formula  space group  system  method  volume per atom [Å^3/atom]
Li2TaNbO6  R3  -1.6% biaxial strain in the (0001) plane  PBEsol  10.2